Calculated properties

formula; system; functional; remark; result
Mo(NH)(PF3)3* decomposition to MoN(PF3)3* + H* over Mo/N-terminated β-Mo2N(001); -; harmonic transition-state theory on r2SCAN+rVV10//rev-vdW-DF2; "the same calculation in rev-vdW-DF2 missed its lab check on barriers; the program warned about an electronic state"; log₁₀(k_−1/s⁻¹), reverse step, per site with θ = 1 for each reacting adsorbate, T = 300 °C 5.4
reaction Ru(PhEt)(chd)* → Ru(cyclo[CH2CHCHCHCHCH])(PhEt)* + H* on Ru(10-15); PhEt: ethylbenzene, chd: 1,3-cyclohexadiene; harmonic transition-state theory on rev-vdW-DF2; this method missed its lab check on barriers; "log₁₀(k_−1/s⁻¹), reverse step, per site with θ = 1 for each reacting adsorbate, T = 300 °C 6.2; log10 of the reactive sticking coefficient at 300 °C 0.0"
reaction NiCp(NO)* + O* → Ni(cyclo[CCHCHCHCH])(NO)* + OH* on Ni(111); -; harmonic transition-state theory on RPBE//rev-vdW-DF2; a ligand is bound by another atom than usual; log₁₀(k_−1/s⁻¹), reverse step, per site with θ = 1 for each reacting adsorbate, T = 300 °C 4.5
reaction Cu(iPr-amd)* → Cu* + iPr-amd* on Al-terminated θ-CuAl2(001); iPr-amd: N,N'-diisopropylacetamidinate; harmonic transition-state theory on r2SCAN+rVV10//rev-vdW-DF2; "the same calculation in rev-vdW-DF2 missed its lab check on barriers; the surface itself rearranges; the saddle has no imaginary mode on a rigid slab"; log₁₀(k_−1/s⁻¹), reverse step, per site with θ = 1 for each reacting adsorbate, T = 300 °C 4.9
scission of SiCl3I* into SiCl3* and I* on Si-terminated MnP-type RhSi(011) (cell axes ordered b < a < c); -; harmonic transition-state theory on RPBE//rev-vdW-DF2; only an estimate, as no saddle converged; "log₁₀(k_−1/s⁻¹), reverse step, per site with θ = 1 for each reacting adsorbate, T = 300 °C 2.2; log10 of the reactive sticking coefficient at 300 °C -10.2"
the reaction MoO2I2* + Al* → MoO2I* + AlI* on Mo(110); -; harmonic transition-state theory on RPBE//rev-vdW-DF2; a bond is so stretched that an adsorbate may be little more than its pieces; log₁₀(k_−1/s⁻¹), reverse step, per site with θ = 1 for each reacting adsorbate, T = 300 °C 6.9
SiHI(ads) → SiI(ads) + H(ads) on hexagonal MoSi2(10-11) (Si termination); -; harmonic transition-state theory on optB88-vdW//rev-vdW-DF2; "the same calculation in rev-vdW-DF2 missed its lab check on barriers; no saddle was found on the path"; log₁₀(k_−1/s⁻¹), reverse step, per site with θ = 1 for each reacting adsorbate, T = 300 °C 8.3
reaction Al(C2H5)2(EtCp)* → Al(C2H5)(EtCp)* + C2H5* on Al/Co-terminated CoAl(110); -; harmonic transition-state theory on rev-vdW-DF2; "this method missed its lab check on barriers; the program warned about an electronic state"; log₁₀(k_−1/s⁻¹), reverse step, per site with θ = 1 for each reacting adsorbate, T = 300 °C 7.9
TiI4(ads) + AlI3(ads) → AlI4(ads) + TiI3(ads) on Al-terminated γ-TiAl(110); -; harmonic transition-state theory on RPBE//rev-vdW-DF2; "may include the slab's own magnetism; close to its periodic image, so may depend on the cell's size; only an estimate, as no saddle converged; a reactant or product has no intact minimum"; log₁₀(k_−1/s⁻¹), reverse step, per site with θ = 1 for each reacting adsorbate, T = 300 °C 10.1
SiClI2(a) → SiClI(a) + I(a) step on the C49-TiSi2(021) slab terminated by Si (bulk cell with a < c < b); -; harmonic transition-state theory on RPBE//rev-vdW-DF2; the barrier may be far too high, as the path may not begin at the reactant's lowest pose; log₁₀(k_−1/s⁻¹), reverse step, per site with θ = 1 for each reacting adsorbate, T = 300 °C 3.2
the reaction SiI3CH2CHCH2* → SiI2CH2CHCH2* + I* on Si-terminated CoSi2(111); -; harmonic transition-state theory on RPBE//rev-vdW-DF2; -; "log₁₀(k_−1/s⁻¹), reverse step, per site with θ = 1 for each reacting adsorbate, T = 300 °C -3.6; log10 of the reactive sticking coefficient at 300 °C -18.8"
Si2Cl6(ads) → 2 SiCl3(ads) on TaSi2(10-12) with Si termination; -; harmonic transition-state theory on RPBE//rev-vdW-DF2; "a lower path, on which other bonds change too, may exist; DFT didn't follow the whole path"; "log₁₀(k_−1/s⁻¹), reverse step, per site with θ = 1 for each reacting adsorbate, T = 300 °C -5.1; log10 of the reactive sticking coefficient at 300 °C -19.4"